Computed values

Task: estimate the GGA-PBEsol result for Co5Pt3SiGe3 (space group P3m1).
Answer: electronic density of states near the Fermi level (within about 0.4 eV) 0.796 states/eV per atom, DOS spin polarization near EF -15.32 % and largest local spin magnetic moment μ_spin 0.654 μ_B

Experimentally, TiBaO3 (P4mm) has a formation enthalpy of -1659.8 kJ/mol (298 K).
Q: What does SevenNet-l3i5+D3(BJ) (machine-learned potential) give for TiBaO₃ (space group Amm2)?
A: The E_form is -3.18 eV per atom.

Q: What does HSE06@PBE give for Zn₄SSe₂Te (space group Pm)?
A: The calculated direct gap Eg,dir is 1.503 eV.

Q: What does GGA-PBE give for PbZnSc₂ (space group P4/mmm) (uniaxially strained by +4.5% along [100])?
A: The electronic density of states near the Fermi level (within about 0.2 eV) is 0.693 states/eV per atom and the mean Fermi velocity ⟨vF⟩ is 2.991 10⁵ m/s.

Q: What does DFT-LDA give for a sheet of InGaS2 (on the lattice of InGaSe2) (remark: doubtful)?
A: The electron affinity χ is 4.98 eV.

Q: What does PET-OMat-S (machine-learned potential) give for η-Fe₅Si₃ (-2.4% biaxial strain parallel to (0001))?
A: The energy relative to the unstrained structure is 16.16 meV atom⁻¹ and the average in-plane stress (tensile positive) is -9.771 GPa.

Q: What does DFT-LDA give for Ge2SSe (space group Pmn21) (+0.8% biaxial strain in the (010) plane)?
A: The hole eff. mass (directional harmonic avg.) is 0.346 m0.

Task: estimate the r²SCAN result for Hf2V (space group P-3m1) (+2% biaxial strain in the (0001) plane).
Answer: electronic density of states near the Fermi level (within about 0.2 eV) 0.912 states/eV per atom

Task: estimate the DFT-LDA result for TiGeO₄ (space group Cmmm).
Answer: E_form -2.77 eV per atom

Q: What does GGA-PBEsol give for TiZrBa₂O₆ (space group Amm2)?
A: The distance from Ba to its farthest first-shell neighbor is 3.073 angstrom.

Q: What does GGA-PBE give for Zn₂CdMg₃O₆ (space group Cm) (-1% biaxial strain parallel to (001))?
A: The calculated direct gap Eg,dir is 1.373 eV.

In the lab, VO2 (P42/mnm) shows a formation enthalpy of -713 kJ/mol, or -2.46 eV/atom (tetragonal).
Task: estimate the GGA-PBE result for rutile VO₂.
Answer: E_form -2.34 eV per atom

Q: What does r2SCAN+rVV10+SOC give for SnIn₅ (space group R32) (remark: doubtful: the k-mesh, or the interpolation on it, may be too coarse)?
A: The electronic density of states near the Fermi level (within about 0.2 eV) is 0.476 states/eV per atom.

Task: estimate the MACE-MPA-0 (machine-learned potential) result for Na6CTe (space group P-6m2).
Answer: lowest ω_opt(Γ) (< 0 if imaginary) -55.18 cm-1

Task: estimate the GGA-PBEsol result for ordered Sn₀.₂Si₀.₃Ge₀.₅ (space group C2) (uniaxially strained by -1% along [100]).
Answer: energy relative to the unstrained structure 0.823 meV atom⁻¹ and tension-positive uniaxial stress -1.040 GPa

Q: What does rev-vdW-DF2 give for Pb₃SnSe₂Te₂ (space group Pm)?
A: The mean bond length between the Pb site and its 3 nearest neighbours is 3.109 angstrom.